Compound; Symmetry; Case; Theory; Remark; Surface formation energy [J m⁻²]
Y2MgS3(110) slab; No. 139; 10.7-Å-thick slab; vdW-DF3-opt2; doubtful: it includes the strain energy of another functional's geometry; 0.81
BaYZn2Ge2; P-3m1; (11-20) surface, 8.5 Å film; HSE06; doubtful: it includes the strain energy of another functional's geometry; 0.91